First-principles data

rev-vdW-DF2 predicts that monoclinic Nb3 S7 Te1 W1 (Pm, no. 6) has a density of states within about 0.4 eV of the Fermi energy of 0.635 states/eV per atom.

r²SCAN gives orthorhombic Cu8 Ga1 Ge2 (Immm, no. 71) a density of states within about 0.4 eV of the Fermi energy of 0.265 states/eV per atom, a G_VRH of 41.02 GPa, an E_Hill of 111.4 GPa, a Poisson's ratio (Hill) of 0.358, a polycrystalline longitudinal elastic wave velocity vl of 4.670 km/s and a speed of sound (shear waves, polycrystal) of 2.199 km/s.